Calculated properties

transition-state theory on r2SCAN+rVV10 (no better than guessing on published processes) predicts that the initial uptake of bis(ethylcyclopentadienyl)ruthenium after the inhibitor aniline (100 Pa; a layer with a one-molecule gap in each cell wherever it stays) on clean Ru(0001) slab versus a β-Si3N4(0001) slab with mixed termination (6.0 OH + 6.0 NH per nm²) (precursor at 10 Pa) (remark: this method missed its lab check on sticking probabilities; first steps on ideal surfaces, not a film's selectivity; the slab has a lower form; this approach missed its lab check on selectivity; uptake on Ru(0001) may be too high) has a decimal log of the ratio of uptake rates on Ru(0001) and on OH-terminated Si3N4 at 150 °C of 23.1, a decimal log of the ratio of uptake rates on Ru(0001) and on OH-terminated Si3N4 at 250 °C of 18.5 and a decimal log of the ratio of uptake rates on Ru(0001) and on OH-terminated Si3N4 at 350 °C of 15.3.